Calculated properties

1. HfSiO4 (space group I41/amd), La on Hf's site next to a vacancy of O, charge +2, spin 1/2, about C1 symmetry, nucleus: Hf with 8 O at 2.04 to 2.29 Å, 2.1 Å from the atom with the most spin: PBEsol on HSE06 geometries (remark: the defect's images may have set the spin's place) spin density integrated over the atom's Voronoi cell -0.008 electrons
2. GaSb (110) surface, otherwise clean, reaction H2(g) + CH3* → H* + CH4(g) (exchange with a surface group; the molecule's H atom bonds to the surface group's C atom, and the rest of the molecule stays on the surface) at a surface Ga atom, a neighbouring Sb bears H, 1.58 nm² cell: r²SCAN+rVV10 ZPE correction to the activation barrier, relative to the adsorbed state 0.01 eV, zero-point vibrational contribution to the energy of the activated complex, relative to the separated reactants 0.05 eV, ZPE(adsorbed state before reaction) − ZPE(separated reactants) 0.04 eV, change in zero-point energy from the separated reactants to the separated products 0.15 eV
3. initially clean Ir(100) after adsorption of 0.9 N atoms per nm², reaction 1/2 N2(g) → N(surface), 1.18 nm² cell: RPBE//r²SCAN+rVV10 (remark: r2SCAN+rVV10 missed its lab check) integral reaction energy at this coverage, averaged from zero coverage 0.20 eV
4. OH-terminated α-cristobalite SiO₂(101) with 4.9 single Si-OH groups per nm², gain peak (mostly the umbrella of CH3 bonded to Si) in the infrared difference spectrum (after less before, reacting groups only, field normal to the surface, 20 cm-1 line width) of the step Hf-O-H* + SiMe3(NMe2) → Hf-O-SiMe3* + HNMe2 (earlier: HfCl4 binds at O-H and loses Cl as HCl, then H2O replaces the grafted group's Cl with OH, releasing HCl (three times)), 1.6 nm² cell: r²SCAN+rVV10 (remark: such values missed their lab check in r2SCAN+rVV10; the product may have lower forms) harmonic frequency 1264 1/cm
5. amorphous In-Zn oxide (In:Zn = 1:1), H atom (neighbours Zn at 1.77 Å (which has 3 O), In at 2.00 Å (5 O); nearest O at 2.85 and 2.88 Å) at an O vacancy holding one H (charge +1; as H on metal; the missing O was bonded to 1 In and 3 Zn; nearest metals Zn at 2.0 Å, In at 2.2 Å, Zn at 2.3 Å, In at 3.0 Å and Zn at 3.1 Å): LAK on r²SCAN geometries (remark: such values missed their lab check, which had only other elements; a learned potential made the glass; includes a lasting rearrangement of the glass) electric quadrupole coupling constant C_Q of the ²H nucleus 0.039 MHz, quadrupole asymmetry parameter η 0.47
6. C (space group Fd-3m, No. 227), point defect Re_{C}, charge 0, spin 1/2, about D2d symmetry, nucleus: Re with 12 C at 1.85 to 2.60 Å, part of the defect and with the most spin: PBEsol on HSE06 geometries spin density integrated over the atom's Voronoi cell 0.665 electrons
7. amorphous gallium-zinc oxide (1:5 Ga:Zn), O atom (bonded to 1 Ga and 2 Zn; 2.72 Å from the defect) at an O vacancy holding one H (charge -1; as H on metal; the missing O was bonded to 2 Ga and 1 Zn; nearest metals Ga at 1.4 Å, Ga at 1.6 Å, Zn at 1.7 Å, Zn at 3.2 Å and Zn at 3.3 Å): LAK on r²SCAN geometries (remark: such values missed their lab check; a learned potential made the glass; it may ionize in a larger cell; metals trap two of the electrons, and in HSE06 such forms are almost never as stable as charge +1; the sign means little, as η is near 1) electric quadrupole coupling constant C_Q of the O-17 nucleus 4.11 MHz
8. 3-atom Fe cluster on TiN(111) capped by 1 ML NH occupying the N sites of the following layer, lowest form found, unreacted with the surface: r²SCAN+rVV10 (remark: this method missed its lab check; rests on an intact structure that is metastable against reacting with the surface; an idealized termination) −E_form per atom of the adsorbed cluster, relative to isolated adatoms (positive = stable) 0.16 eV, dissociation energy for loss of one atom as an isolated adatom 0.47 eV, excess energy per atom relative to the bulk metal 1.85 eV, mean adsorption energy per atom relative to free atoms (positive = exothermic) 3.03 eV
9. (100)-oriented Si₀.₅Ge₀.₅ with a 2×1 surface whose dimer atoms each carry one H, etch step (*Ge)(*Si)(*SiH)GeF + HF(g) + H2O(g) → (*Ge)(*SiH)GeF2 + *SiH + H2O(g) (HF breaking the Ge-Si back bond, with H2O as the proton's relay), at the Ge that starts bonded to F at 1.77, Si at 2.40, Si at 2.47 and Ge at 2.44 Å, whose 2.40 Å bond breaks, 1.22 nm² cell: RPBE//r²SCAN+rVV10 (remark: not checked against measurements; one random arrangement of the alloy) energy change on co-adsorbing the two unreacted molecules (negative means bound) -0.46 eV, reaction energy from separated reactants to separated products 0.26 eV, ΔE (separated reactants → adsorbed products) 0.28 eV, E_des of the gaseous product -0.02 eV
10. aqueous [Ca(SO4)(OH)(H2O)5]⁻, distorted pentagonal bipyramidal, singlet, ligand bound by 1 sulfuryl O; ligand, in any protonation state: sulfate: ωB97M-V/SMD//B3LYP-D4 with no outer waters Ca IAO atomic charge 1.77 e, SO₄ ligand charge (IAO) -1.77 e, average IAO charge per water ligand -0.05 e, IAO charge on the hydroxide ligand -0.73 e, intrinsic atomic orbital (IAO) charge of the most positive hydrogen 0.428 e
11. gaseous Ni(PF3)2, name: bis(trifluorophosphine)nickel: binary-encounter-Bethe (BEB) theory on Hartree-Fock orbitals with an ωB97M-V threshold (remark: not checked against measurements; its ionization threshold is unsure) total ionisation cross section σ_ion for 10 eV electrons 0.196 Å², total ionisation cross section σ_ion for 12 eV electrons 0.558 Å², total ionisation cross section σ_ion for 15 eV electrons 1.15 Å², total ionisation cross section σ_ion for 20 eV electrons 2.36 Å²
12. monoclinic HfO₂ (-111) surface after fluorination (18.3 × 10¹⁴ F atoms/cm²), surface Hf atom (bonded to 3 O and 4 F, and to O of the adsorbate; 2.2 Å below the adsorbate-free surface's top heavy atom) beside intact adsorbed dicobalt hexacarbonyl tert-butylacetylene, coverage 0.76 per nm²: r²SCAN ΔSCF on r²SCAN+rVV10 geometries (remark: its lab check passed, but had no case like this; the surface is metastable, as it has a lower form; a bond of the surface opens; less sure, as electrons probably drifted into a level that the hole pulls down; less sure for a transition metal in a compound) Hf 4f7/2 binding energy shift relative to the substrate peak 0.86 eV, Hf 4f7/2 final-state shift vs. the substrate line 0.04 eV
13. wurtzite GaN (space group P63mc), F on N's site next to Mn on Ga's site, charge +1, spin 5/2, about Cs symmetry, nucleus: Ga with 4 N at 1.92 to 1.96 Å, 3.08 Å from the atom with the most spin, mean of 2 alike: DD-PBE0 on HSE06 geometries spin density integrated over the atom's Voronoi cell 0.009 electrons
14. amorphous 2:1:3 indium-gallium-zinc oxide, O vacancy holding one H (charge +1): r2SCAN (remark: not checked against measurements; a learned potential made the glass; with the core hole its sign may differ; some sites include a lasting rearrangement of the glass) site-to-site 1σ variation in the initial-state O 1s CLS for 21 sites, each an average over O within 4 Å of the defect, relative to the same atoms without the defect 0.08 eV
15. Sc at the Σ3 (111)[1-10] symmetric tilt grain boundary of bcc Mo, substituting for Mo 2.9 Å from the boundary plane, one solute atom per 0.69 nm²: r2SCAN (remark: this method missed its lab check) segregation energy relative to a substitutional site in bulk Mo (negative = favorable segregation) 0.20 eV
16. amorphous In-Ga-Zn oxide (In:Ga:Zn = 1:3:2), O atom (bonded to 2 Ga and 1 Zn; 2.82 Å from the defect) at interstitial H (charge +1; as a hydroxyl; nearest metals Ga at 2.3 Å, Zn at 2.4 Å, Zn at 2.4 Å, Ga at 2.7 Å and Zn at 2.7 Å): HSE06 on r²SCAN geometries (remark: such values missed their lab check; a learned potential made the glass) electric quadrupole coupling constant C_Q of the O-17 nucleus 4.39 MHz
17. gaseous Rh(CO)3(NO), name: tricarbonyl(nitrosyl)rhodium: binary-encounter-Bethe (BEB) theory on G0W0 levels//ωB97X-D3(BJ) (remark: not checked against measurements) total ionisation cross section σ_ion for 70 eV electrons 17.7 Å², total ionisation cross section σ_ion for 100 eV electrons 18.0 Å², total ionisation cross section σ_ion for 200 eV electrons 15.3 Å², total ionisation cross section σ_ion for 500 eV electrons 9.53 Å², total ionisation cross section σ_ion for 1000 eV electrons 5.92 Å²
18. ordered In₀.₅Al₀.₅P (space group P-4m2, No. 115), point defect W_{In}: r2SCAN (remark: this charge state isn't settled) W–P nearest-neighbour bond length for charge 0 2.38 Å, Δr(W) from the lattice site, q = 0 0.01 Å, W–P nearest-neighbour bond length for charge -1 2.36 Å, Δr(W) from the lattice site, q = -1 0.01 Å
19. pristine (111) facet of Rh, ordered monolayer of the phosphonic acid C12H27O3P (R-PO(OH)2 → RPO3* + H2, R = dodecyl): optB88-vdW on rev-vdW-DF2 geometries (remark: not checked against measurements; a small difference, which magnifies errors) energy change per molecule added on taking the packing density from 3.22 to 4.02 per nm² (negative if energy is released) -2.6 eV, energy change per molecule added on taking the packing density from 4.02 to 4.60 per nm² (negative if energy is released) -1.9 eV
20. amorphous indium-zinc oxide (1:5 In:Zn), O atom (bonded to 4 Zn; 3.29 Å from the defect) at an O vacancy with one H 3.5 Å away (charge -1; as H on metal; the missing O was bonded to 1 In and 3 Zn; the metals nearest to the vacant site are In at 1.6 Å, Zn at 1.9 Å, Zn at 2.6 Å, Zn at 2.6 Å and Zn at 3.0 Å): r2SCAN (remark: such values missed their lab check; a learned potential made the glass; metals trap two of the electrons, and in HSE06 such forms are almost never as stable as charge +1; includes a lasting rearrangement of the glass) electric quadrupole coupling constant C_Q of the O-17 nucleus 1.48 MHz, quadrupole asymmetry parameter η 0.64
21. bixbyite In2O3 (space group Ia-3), Mg on In's site next to Zr on In's site, charge +1, spin 1/2, on the In site with 6 O at a mean 2.18 Å and the In site with 6 O at a mean 2.19 Å, about C1 symmetry, nucleus: In with 5 O at 2.09 to 2.19 Å, 2.58 Å from the atom with the most spin: r²SCAN on HSE06 geometries quadrupolar coupling constant C_Q of ¹¹⁵In 134 MHz, spin density integrated over the atom's Voronoi cell -0.005 electrons
22. baddeleyite (ZrO₂), point defect Li_{Zr}, charge -2, spin 1/2, about C1 symmetry, nucleus: O with 3 Zr at 2.05 to 2.20 Å, 2.72 Å from the atom with the most spin: r²SCAN on HSE06 geometries (remark: this charge is never the stable one) spin density integrated over the atom's Voronoi cell 0.054 electrons
23. a 4-atom Mg cluster on bare Ge(100), with buckled dimers (p(2×2)), lowest form found, unreacted with the surface: PBEsol (remark: the same calculation in r2SCAN+rVV10 missed its lab check; may include a change of the surface itself; an atom lies within the surface; the flat form isn't level) dissociation energy for loss of one atom as an isolated adatom 0.22 eV
24. MgCl2(10-14), ligand transfer Cl* + BBr3 → Br* + BClBr2, which hands Br to a top Mg atom (originally bonded to 5 Cl), 1.56 nm² cell: ωB97M-V//r²SCAN+rVV10 (remark: not checked against measurements) binding energy of the reactant on the surface before reaction (negative if bound) -0.75 eV, reaction energy from the separated reactants to the separated products -0.14 eV, ΔE_rxn (separated reactants → adsorbed products, before desorption) -0.59 eV, energy to desorb the gaseous product 0.45 eV